{"formula": "AlGaN of 90% aluminum composition grown at 715 °C and Δμ(N) = −1.1 eV with 10^19 silicon atoms per cm³", "xc": "r2SCAN (Freysoldt)", "base-10 logarithm of the conduction-band electron density in cm⁻³": 14.80, "supersaturation μ − μ_sat of the donor species [eV]": 0.483}
{"formula": "AlGaN of 88% aluminum composition grown at 1300 °C and Δμ(N) = −1 eV with 10^17.7 silicon atoms per cm³", "xc": "HSE (32% exact exchange) defect energies with charge neutrality", "base-10 logarithm of the conduction-band electron density in cm⁻³": 17.21, "log10 of the fixed negative charge density in cm⁻³": 17.15, "supersaturation μ − μ_sat of the donor species [eV]": -0.0328}